compound & system & theory & remark & log10 of the uptake rate on TiN(100) over that on Al2O3 at 150 °C \\
\hline
pristine TiN(100) against an amorphous Al2O3 surface carrying 7.2 OH groups per nm² & initial uptake of bis(ethylbenzene)molybdenum after the inhibitor butanal (100 Pa; a layer with a one-molecule gap in each cell wherever it stays), precursor partial pressure 10 Pa & transition-state theory on r²SCAN+rVV10 (no better than guessing on published processes) & this method missed its lab check on sticking probabilities; first steps on ideal surfaces, not a film's selectivity; one patch of a glass that a learned potential made; the slab has a lower form; this approach missed its lab check on selectivity; uptake on Al2O3 is rough; uptake on TiN(100) is rough & -8.0 \\